Pt2Al3 (P-3m1), Pt vacancy by r2SCAN (remark: this method missed its lab check on diffusion in compounds) -> E_f,eff (300 °C, stoichiometric composition) 1.63 eV
Ta2Si (I4/mcm), Si on Ta's site paired with one Ta vacancy by RPBE (remark: the same calculation in r2SCAN missed its lab check on diffusion in compounds) -> E_f,eff (300 °C, stoichiometric composition) 4.16 eV
Au adatom on Al/Au-terminated fluorite AuAl2(110), non-reconstructed surface by PBEsol (remark: not checked against measurements; may depend on the cell's size; this ideal face wouldn't be stable in equilibrium) -> E_f^eff at 300 °C (relative to stoichiometric bulk) -0.23 eV
copper adatom on the aluminum-terminated (11-1) face of CuAl in the C2/m structure, top atoms rearranged to the lowest-energy geometry found in the as-cut cell, unit cell with β = 125° by r2SCAN (remark: not checked against measurements; another, rearranged cut of this plane is lower; this form of the face wouldn't be stable in equilibrium) -> E_f^eff at 300 °C (relative to stoichiometric bulk) 0.40 eV
Zr vacancy on Si-terminated C49 ZrSi2(021), non-reconstructed surface by r2SCAN (remark: not checked against measurements; its lowest form is Si vacancy plus Si on Zr's site; a lower form of the defect may exist; may not be converged with the cell's size; another, rearranged cut of this plane is lower; this ideal face wouldn't be stable in equilibrium) -> E_f^eff at 300 °C (relative to stoichiometric bulk) 0.55 eV
aluminum vacancy on the aluminum-terminated (101) face of Al4Ca (I4/mmm), unreconstructed, termination with the lowest surface energy by PBEsol (remark: not checked against measurements; this ideal face wouldn't be stable in equilibrium) -> E_f^eff at 300 °C (relative to stoichiometric bulk) 0.24 eV
Al-site vacancy at the Al2Ca(311) surface (C15, Ca-terminated), unreconstructed, termination with the lowest surface energy by PBEsol (remark: not checked against measurements; this ideal face wouldn't be stable in equilibrium) -> E_f^eff at 300 °C (relative to stoichiometric bulk) 0.23 eV
W adatom on Si-terminated W5Si3-type W5Si3(100), unreconstructed, termination with the lowest surface energy by RPBE (remark: not checked against measurements; may include the magnetism of the slab's underside; uses lower magnetic states in which it wasn't relaxed) -> E_f^eff at 300 °C (relative to stoichiometric bulk) 0.61 eV
AlHf (Cmcm, orthorhombic), native aluminum interstitial (Al(i)) by PBEsol (remark: not checked against measurements) -> E_f,eff (300 °C, stoichiometric composition) 3.09 eV
CaSi (Cmcm, orthorhombic), silicon monovacancy (V(Si)) by PBEsol (remark: the same calculation in r2SCAN missed its lab check on diffusion in compounds) -> E_f,eff (300 °C, stoichiometric composition) 1.58 eV
Al atom adsorbed on Al-terminated D022-Al3Ti(103), unreconstructed, termination with the lowest surface energy by RPBE (remark: not checked against measurements; uses lower magnetic states in which it wasn't relaxed; this ideal face wouldn't be stable in equilibrium) -> E_f^eff at 300 °C (relative to stoichiometric bulk) -0.14 eV
the Ru adatom on Al/Ru-terminated Os2Al3-type Ru2Al3(110), ideal cut by RPBE (remark: not checked against measurements; its lowest form is Ru on Al's site plus Al adatom; uses lower magnetic states in which it wasn't relaxed; this ideal face wouldn't be stable in equilibrium) -> E_f^eff at 300 °C (relative to stoichiometric bulk) 1.46 eV
Lu adatom on the CrB-type LuSi(001) surface with mixed Lu/Si termination, non-reconstructed surface by PBEsol (remark: not checked against measurements; this ideal face wouldn't be stable in equilibrium) -> E_f^eff at 300 °C (relative to stoichiometric bulk) 1.52 eV
Hf2Si (I4/mcm, tetragonal), hafnium monovacancy (V(Hf)) by RPBE (remark: the same calculation in r2SCAN missed its lab check on diffusion in compounds) -> E_f,eff (300 °C, stoichiometric composition) 3.63 eV
Zr2Si (I4/mcm), Zr vacancy by r2SCAN (remark: this method missed its lab check on diffusion in compounds; uses lower magnetic states in which it wasn't relaxed) -> E_f,eff (300 °C, stoichiometric composition) 3.82 eV
surface V_Al on NiAl(111) (CsCl prototype, Al termination), unreconstructed, termination with the lowest surface energy by PBEsol (remark: not checked against measurements; this ideal face wouldn't be stable in equilibrium) -> E_f^eff at 300 °C (relative to stoichiometric bulk) 0.53 eV
Ti vacancy on Al/Ti-terminated L10 TiAl(110), non-reconstructed surface by RPBE (remark: not checked against measurements; uses lower magnetic states in which it wasn't relaxed) -> E_f^eff at 300 °C (relative to stoichiometric bulk) 1.03 eV
Ti5Si3 (P6_3/mcm, hexagonal), native titanium interstitial (Ti(i)) by RPBE (remark: not checked against measurements; its lowest form is Ti on Si's site plus Si interstitial; uses lower magnetic states in which it wasn't relaxed) -> E_f,eff (300 °C, stoichiometric composition) 2.50 eV, E_bind (isolated defects minus complex) for Ti on Si's site and Si interstitial 0.43 eV
Si adatom on the Pd/Si-terminated (0001) surface of Fe2P-type Pd2Si, unreconstructed, termination with the lowest surface energy by r2SCAN (remark: not checked against measurements; the crystal distorts easily, so it may depend on the cell) -> E_f^eff at 300 °C (relative to stoichiometric bulk) 0.59 eV
Nb adatom on Al/Nb-terminated D022 Al3Nb(112), non-reconstructed surface by RPBE (remark: not checked against measurements; its lowest form is Nb on Al's site plus Al adatom; uses lower magnetic states in which it wasn't relaxed) -> E_f^eff at 300 °C (relative to stoichiometric bulk) 2.03 eV
Ni3Si (Pm-3m), Ni vacancy by PBEsol (remark: the same calculation in r2SCAN missed its lab check on diffusion in compounds) -> E_f,eff (300 °C, stoichiometric composition) 1.58 eV
surface V_Si on TiSi(100) (FeB prototype, Si termination), unreconstructed, termination with the lowest surface energy by PBEsol (remark: not checked against measurements; its lowest form is 2 × Si vacancy plus Si adatom; uses lower magnetic states in which it wasn't relaxed; this ideal face wouldn't be stable in equilibrium) -> E_f^eff at 300 °C (relative to stoichiometric bulk) -0.02 eV
NbSi2 (P6_222, hexagonal), native niobium interstitial (Nb(i)) by r2SCAN (remark: not checked against measurements) -> E_f,eff (300 °C, stoichiometric composition) 5.87 eV
the Sc vacancy on Sc/Si-terminated CrB-type ScSi(001), ideal cut by PBEsol (remark: not checked against measurements) -> E_f^eff at 300 °C (relative to stoichiometric bulk) 1.19 eV
Al adatom on Al/Ti-terminated Cmmm Al2Ti(010), minimum-energy unreconstructed termination, axis convention a < b by RPBE (remark: not checked against measurements; uses lower magnetic states in which it wasn't relaxed) -> E_f^eff at 300 °C (relative to stoichiometric bulk) 0.87 eV
the Zr vacancy on Al/Zr-terminated L12 Zr3Al(111), ideal cut by RPBE (remark: not checked against measurements) -> E_f^eff at 300 °C (relative to stoichiometric bulk) 0.81 eV
the Os vacancy on Os/Si-terminated CsCl-type OsSi(110), ideal cut by r2SCAN (remark: not checked against measurements; uses lower magnetic states in which it wasn't relaxed; this ideal face wouldn't be stable in equilibrium) -> E_f^eff at 300 °C (relative to stoichiometric bulk) 0.07 eV
HfSi (Pnma, orthorhombic), native silicon interstitial (Si(i)) by r2SCAN (remark: not checked against measurements) -> E_f,eff (300 °C, stoichiometric composition) 4.86 eV
the Zr vacancy on Si/Zr-terminated CrB-type ZrSi(111), ideal cut, lowest-energy termination by r2SCAN (remark: not checked against measurements) -> E_f^eff at 300 °C (relative to stoichiometric bulk) 1.25 eV
Si vacancy at the Y-terminated YSi(010) surface (CrB structure), unreconstructed, termination with the lowest surface energy by RPBE (remark: not checked against measurements; uses lower magnetic states in which it wasn't relaxed; this ideal face wouldn't be stable in equilibrium) -> E_f^eff at 300 °C (relative to stoichiometric bulk) 1.57 eV
Al2La (Fd-3m), Al-La divacancy by r2SCAN (remark: this method missed its lab check on diffusion in compounds) -> E_f,eff (300 °C, stoichiometric composition) 2.50 eV
the Al adatom on Al/Ta-terminated D022 Al3Ta(112), ideal cut by RPBE (remark: not checked against measurements; uses lower magnetic states in which it wasn't relaxed) -> E_f^eff at 300 °C (relative to stoichiometric bulk) 0.61 eV